Calculations on BN* dissociation into B* + N* over Si-terminated PtSi(011) (axis order b < a < c) with RPBE//rev-vdW-DF2 (remark: not checked against measurements; the surface itself rearranges) yield a reaction energy at infinite separation of the adsorbed species of 2.18 eV.
Calculations on the gas-phase dissociative electron attachment e⁻ + IrMe2 → IrMe + CH3⁻ with r²SCAN-D4//ωB97X-D3(BJ) (remark: not checked against measurements) yield a 0 K thermochemical limit for the reaction of 2.73 eV.